{"formula": "CaAu10Sn", "sg": "Pmmm", "xc": "DFT (r2SCAN)", "electronic DOS at the Fermi energy [per eV per atom]": 0.38}
{"formula": "Ba3CuSn3", "sg": "C2/m", "xc": "DFT (r2SCAN)", "electronic DOS at the Fermi energy [per eV per atom]": 0.46}
{"formula": "La4Pd12Zn", "sg": "Im-3m", "xc": "DFT (r2SCAN)", "electronic DOS at the Fermi energy [per eV per atom]": 0.14}
{"formula": "Zr3Pt", "sg": "Cmcm", "xc": "DFT (r2SCAN)", "electronic DOS at the Fermi energy [per eV per atom]": 0.99}
{"formula": "Ni3Cu2", "sg": "R-3m", "xc": "DFT (r2SCAN)", "electronic DOS at the Fermi energy [per eV per atom]": 0.67}
{"formula": "ScZr5C6", "sg": "C2/m", "xc": "DFT (r2SCAN)", "electronic DOS at the Fermi energy [per eV per atom]": 0.24}
{"formula": "Sc3MnGa3Ge2", "sg": "P-62m", "xc": "DFT (r2SCAN)", "electronic DOS at the Fermi energy [per eV per atom]": 0.52}
{"formula": "Y3IrPdAl2Sn2", "sg": "Amm2", "xc": "DFT (r2SCAN)", "electronic DOS at the Fermi energy [per eV per atom]": 0.41}
{"formula": "EuMgPb", "sg": "Pnma", "xc": "DFT (r2SCAN)", "electronic DOS at the Fermi energy [per eV per atom]": 0.28}
{"formula": "BaSn2Bi3", "sg": "Pmmn", "xc": "r2SCAN+rVV10", "electronic DOS at the Fermi energy [per eV per atom]": 0.34}
{"formula": "Hf3Au2Al", "sg": "Fd-3m", "xc": "DFT (r2SCAN)", "electronic DOS at the Fermi energy [per eV per atom]": 0.59}
{"formula": "Y2Cu15Al2", "sg": "R-3m", "xc": "DFT (r2SCAN)", "electronic DOS at the Fermi energy [per eV per atom]": 0.49}